{"compound": "gaseous InMe3(SMe2)", "system": "name: (dimethyl sulfide)trimethylindium", "method": "ωB97M-V//ωB97X-D3(BJ)", "remark": "the ion is at best metastable", "In 5p share of the extra electron's orbital in the fragmented anion [%]": 56, "In 5s share of the extra electron's orbital in the fragmented anion [%]": 18, "C 2p share of the extra electron's orbital in the fragmented anion [%]": 9, "H 1s share of the extra electron's orbital in the fragmented anion [%]": 7, "share of the extra electron's orbital in the fragmented anion that lies outside the free atoms' occupied shells [%]": 7, "root-mean-square radius of the extra electron's orbital in the fragmented anion [Å]": 2.3}